First-principles data

low-density amorphous InGaZnO4 (4.75 g/cm³), Zn atom (bonded to 3 O and 1 H; to 3 O without the defect; 1.83 Å from the defect) at interstitial H (charge -1; as H on metal; nearest metals Ga at 1.7 Å, Zn at 1.8 Å, Ga at 3.1 Å, In at 3.4 Å and In at 3.5 Å) / HSE06 on r2SCAN geometries (remark: such values missed their lab check; a learned potential made the glass; usually not the lowest form at this charge; the sign means little, as η is near 1) / ⁶⁷Zn quadrupole coupling C_Q (eQV_zz/h): 50.2 MHz
amorphous In-Ga-Zn oxide (In:Ga:Zn = 1:3:6), Zn atom (bonded to 4 O; 3.17 Å from the defect) at interstitial H (charge +1; as a hydroxyl; nearest metals Zn at 2.4 Å, Zn at 2.5 Å, Zn at 2.6 Å, Zn at 2.8 Å and Zn at 2.9 Å) / DFT (r2SCAN) (remark: such values missed their lab check; a learned potential made the glass; includes a lasting rearrangement of the glass) / ⁶⁷Zn quadrupole coupling C_Q (eQV_zz/h): 31.7 MHz / asymmetry ηQ of the quadrupole coupling tensor: 0.56
amorphous InGaZnO_x (In/Ga/Zn molar ratio 1/1/4), Zn atom (bonded to 4 O; 3.72 Å from the defect) at interstitial H (charge +1; as a hydroxyl; nearest metals Ga at 2.4 Å, Zn at 2.6 Å, In at 2.6 Å, Ga at 3.1 Å and Ga at 3.5 Å) / LAK on r2SCAN geometries (remark: such values missed their lab check; a learned potential made the glass; the sign means little, as η is near 1) / ⁶⁷Zn quadrupole coupling C_Q (eQV_zz/h): 22.8 MHz
amorphous InGaZnO_x (In/Ga/Zn molar ratio 1/1/2), Zn atom (bonded to 4 O at 1.91 to 2.02 Å), non-defective cell, melt-quench realization 1 / LAK on r2SCAN geometries (remark: such values missed their lab check; a learned potential made the glass; the sign means little, as η is near 1) / ⁶⁷Zn quadrupole coupling C_Q (eQV_zz/h): -22.9 MHz
amorphous In-Ga-Zn oxide (In:Ga:Zn = 2:2:1), Zn atom (bonded to 5 O; 2.30 Å from the defect) at interstitial H (charge -1; as a hydroxyl; nearest metals Zn at 2.3 Å, Zn at 2.4 Å, Ga at 2.7 Å, Zn at 2.7 Å and Ga at 2.7 Å) / LAK on r2SCAN geometries (remark: such values missed their lab check; a learned potential made the glass; the structure isn't a minimum in HSE06; metals trap two of the electrons, and in HSE06 such forms are almost never as stable as charge +1) / ⁶⁷Zn quadrupole coupling C_Q (eQV_zz/h): -33.7 MHz
amorphous In-Zn oxide (In:Zn = 1:3), Zn atom (bonded to 4 O at 1.90 to 2.05 Å) (the lower in coupling of 2 such), defect-free, quenched sample 3 / HSE06 on r2SCAN geometries (remark: such values missed their lab check; a learned potential made the glass) / ⁶⁷Zn quadrupole coupling C_Q (eQV_zz/h): -27.9 MHz
amorphous GaZnO_x (Ga/Zn = 1/1), Zn atom (bonded to 4 O at 1.89 to 2.12 Å), non-defective cell, melt-quench realization 2 / LAK on r2SCAN geometries (remark: such values missed their lab check; a learned potential made the glass) / ⁶⁷Zn quadrupole coupling C_Q (eQV_zz/h): -17.7 MHz
amorphous InGaZnO_x (In/Ga/Zn molar ratio 5/1/6), Zn atom (bonded to 4 O; 2.52 Å from the defect) at interstitial H (charge +1; as a hydroxyl; nearest metals Zn at 2.2 Å, Zn at 2.5 Å, In at 2.6 Å, In at 2.7 Å and Ga at 2.9 Å) / DFT (r2SCAN) (remark: such values missed their lab check; a learned potential made the glass) / ⁶⁷Zn quadrupole coupling C_Q (eQV_zz/h): 29.2 MHz / asymmetry ηQ of the quadrupole coupling tensor: 0.53